Simulation summary

formula & symmetry & system & functional & d(Sc–N) of the most stretched bond at tensile strain ε = 0% [Å] & d(Sc–N) of the most stretched bond at tensile strain ε = 1% [Å] & d(Sc–N) of the most stretched bond at tensile strain ε = 2.5% [Å] \\
\hline
scandium nitride (ScN) & #225 & under [100] uniaxial tensile stress & DFT (r2SCAN) & 2.249 & 2.271 & 2.305 \\